DFT results

[Hg(C2H7NO)(OH)]⁺(aq), distorted T-shaped, singlet, ligand bound by 1 alcohol OH and 1 amine N, protonated at coordinated alcohol O; ligand, in any protonation state: ethanolamine by ωB97M-V/SMD//B3LYP-D4 with no outer waters -> Wiberg index of the mercury–amine nitrogen bond 0.39, Wiberg bond order of the Hg–hydroxide bond 0.47